Simulation summary

bare wurtzite ZnO(10-10), ordered monolayer of the phosphonic acid C8H19O3P (R-PO(OH)2 → RPO3H* + H*, R = octyl, H* on a surface anion), 2.98 molecules per nm², 1 per cell by optB88-vdW on rev-vdW-DF2 geometries (remark: this kind of calculation missed its lab check; such changes were mostly too negative) -> ΔWF upon coating (vacuum-level offset, band bending not included) -0.61 eV